Computed values

- InGaZnO4 (amorphous), O atom (bonded to 2 Ga and 1 Zn at 1.93 to 1.97 Å), pristine structure from quench run 4: HSE06 on r2SCAN geometries (remark: such values missed their lab check; a learned potential made the glass) electric quadrupole coupling constant C_Q of the O-17 nucleus 5.56 MHz